Calculated properties

1. reaction Rh(acac)(cod)* + O* → Rh(cyclo[CH2CH2CHCHCH2CHCHCH])(acac)* + OH* on Rh(211) precovered with 7.9 O per nm², 1.78 nm² cell, acac: acetylacetonate, cod: 1,5-cyclooctadiene: harmonic transition-state theory on RPBE//rev-vdW-DF2 (remark: the surface itself rearranges; the layer rearranges into a higher form than its reference, and a lower one may exist; may be too fast, as any rise to the separated fragments isn't counted) log10 of the forward rate constant in s⁻¹ at 200 °C, per site at unit coverages -5.4, log10 of the forward rate constant in s⁻¹ at 300 °C, per site at unit coverages -2.1, log10 of the forward rate constant in s⁻¹ at 400 °C, per site at unit coverages 0.2
2. reaction Ru(C6H6)(tmm)* → Ru(CH2C(CH)CH2)(C6H6)* + H* on Ru(0001) precovered with 3.1 tmm per nm², 1.59 nm² cell, tmm: trimethylenemethane: harmonic transition-state theory on rev-vdW-DF2 (remark: this method missed its lab check on clean surfaces' barriers; may be too fast, as any rise to the separated fragments isn't counted) lg(k_fwd/s⁻¹) at 200 °C -8.9, lg(k_fwd/s⁻¹) at 300 °C -5.2, lg(k_fwd/s⁻¹) at 400 °C -2.6, log10 of the probability of reaction per impinging gas molecule at 300 °C, provided the layer does not block it -17.8
3. reaction IrO(Cp)* → IrO* + (Cp)* on Ir(111): harmonic transition-state theory on optB88-vdW//rev-vdW-DF2 (remark: the same calculation in rev-vdW-DF2 missed its lab check on barriers; an adsorbate's ring lies on the surface, and has nearly left its metal) lg(k_fwd/s⁻¹) at 200 °C 7.4, lg(k_fwd/s⁻¹) at 300 °C 8.4, lg(k_fwd/s⁻¹) at 400 °C 9.1